* In3Ga2AlSb6 (Cm): PET-OMAD-S (machine-learned potential) lowest optical phonon at the zone centre (negative if imaginary) 31.31 cm⁻¹
* CoRu3 (R-3m), on the lattice of CoCu3: PBE density of states within about 0.2 eV of the Fermi level 1.186 states/eV per atom, mean Fermi velocity 4.719 10⁵ m/s
* Au<sub>3</sub>CuSn<sub>4</sub> (P-3m1), ε<sub>biax</sub> = +1% in the (0001) plane: PET-OMat-S (machine-learned potential) volume 23.0 Å³/atom
* Hf<sub>2</sub>ZrBa<sub>3</sub>O<sub>9</sub> (Cmmm): MACE-MPA-0+D3(BJ) (machine-learned potential) formation energy -3.57 eV/atom
* TiZr<sub>3</sub>N<sub>2</sub> (Pm): PBEsol formation energy -1.39 eV/atom
* Ti<sub>2</sub>HfN<sub>3</sub> (P2<sub>1</sub>/m): r2SCAN+SOC density of states within about 0.4 eV of the Fermi level 0.384 states/eV per atom, energy relative to the P2/m order -7.013 meV/atom
* PtTaSe<sub>4</sub> (P2/m), same cell size and shape as TaPtS<sub>4</sub>: r2SCAN+rVV10 theoretical band gap 0.00 eV
* TiZrPb<sub>2</sub>O<sub>6</sub> (Amm2): MACE-MPA-0 (machine-learned potential) (remark: doubtful: it relaxed to a cell whose proportions differ from the given one's by over 8%) formation energy -2.52 eV/atom